{"compound": "Sb4Te2S", "space_group": "R-3m", "method": "HSE06+D3(BJ)", "calculated band gap [eV]": 0.00}
{"compound": "LuSbO4", "space_group": "I4_1/amd, no. 141", "method": "LDA (VWN)", "calculated band gap [eV]": 2.24}
{"compound": "BaSeBr", "space_group": "Immm", "method": "HSE", "calculated band gap [eV]": 2.72}
{"compound": "Li2BeSi", "space_group": "F-43m, no. 216", "method": "HSE", "calculated band gap [eV]": 0.76}
{"compound": "CsTlLi2Br4", "space_group": "I-42m, no. 121", "method": "HSE", "calculated band gap [eV]": 4.54}
{"compound": "LuTaN2", "space_group": "P6_3/mmc, no. 194", "method": "optB88-vdW", "calculated band gap [eV]": 0.00}
{"compound": "In3Ga4Sb3As4", "space_group": "R3m, no. 160", "system": "6 GPa", "method": "GAM", "calculated band gap [eV]": 0.00}
{"compound": "WPtCu", "space_group": "I4mm, no. 107", "method": "HSE", "calculated band gap [eV]": 0.00}